Computed values

Q: What does r2SCAN give for a Ga atom (bonded to 4 O; 2.98 Å from the defect) at an O vacancy (charge +2; the missing O was bonded to 3 Ga; nearest metals Ga at 1.6 Å, Ga at 2.3 Å, Ga at 3.0 Å, Ga at 3.2 Å and Ga at 3.3 Å) in amorphous In-Ga-Zn oxide (In:Ga:Zn = 1:4:1) (remark: such values missed their lab check; a learned potential made the glass; includes a lasting rearrangement of the glass)?
A: The quadrupole coupling C_Q of ⁷¹Ga is 25.1 MHz and the field-gradient asymmetry η is 0.48.